Simulation summary

an O vacancy with added H and F near the interface of SiO2 on the polar faces of 4H-SiC, 0.9 Å into the amorphous SiO2 from interface 1, the Si face, (0001), of 4H-SiC against SiO2 | HSE (remark: one site in one model) | net spin moment of the cell at charge +2: 0.00 Bohr magnetons
clean (110) surface of RuAl, surface Al atom (bonded to 6 Ru and 2 Al, and to Ru of the adsorbate; 0.1 Å below the adsorbate-free surface's top heavy atom; one of 2 alike) beside intact adsorbed RuCp2, surface coverage 1.00 nm⁻² | PBEsol ΔSCF on r2SCAN+rVV10 geometries (remark: its lab check passed, but had no case like this; partly dissociated, with a bond stretched by over 18%; at best metastable, as a reacted form is lower) | Al 2p3/2 relative binding energy (substrate line set to zero): 0.12 eV